Q: What does PET-OMat-S (machine-learned potential) give for CoB2SnO6 in R-3?
A: The B_0 is 142 GPa.

Task: estimate the r2SCAN+rVV10 result for In2SnF4 in I4/mmm.
Answer: photon energy at which the absorption coefficient reaches 10 μm⁻¹ 2.125 eV, reflectivity R(λ = 589 nm) 34.35 %, refractive index at 589 nm 3.784, imaginary part of the refractive index at 589 nm 0.408, refractive index at 193 nm 1.427 and imaginary part of the refractive index at 193 nm 0.858